Calculated properties

In the lab, SiC (β (cubic), F-43m) shows a bulk modulus of 224 GPa. DFT (r2SCAN) predicts that 2H-carborundum has an incompressibility of 228 GPa.